{"compound": "Mg₂Pt₂Al", "space_group": "Immm", "method": "r2SCAN meta-GGA", "ε2^inter(3 eV)": 10, "ε2^inter(5 eV)": 6.3}
{"compound": "SrEuAu2Sb2", "space_group": "P-3m1", "method": "r2SCAN+rVV10", "ε2^inter(3 eV)": 11, "ε2^inter(5 eV)": 7.0}
{"compound": "Zr2MnZn", "space_group": "P4/mmm", "method": "r2SCAN meta-GGA", "ε2^inter(3 eV)": 14, "ε2^inter(5 eV)": 8.8}
{"compound": "La₃IrPd", "space_group": "C2/m", "method": "r2SCAN meta-GGA", "ε2^inter(3 eV)": 11, "ε2^inter(5 eV)": 7.8}